First-principles data

compound; method; remark; stretched Mo-N bond length in the TS geometry (bond breaking) [Å]; magnitude of the TS imaginary frequency with the slab atoms held fixed [cm⁻¹]; net adsorbate charge at the transition state from Bader analysis [e]; ZPVE correction to the forward barrier height [eV]
reaction MoCp2(NH)* → MoCp2* + NH* on Mo/N-terminated β-Mo2N(001); rev-vdW-DF2; the barrier may be far too high, as the path may not begin at the reactant's lowest pose; 2.58; 267; -1.35; -0.03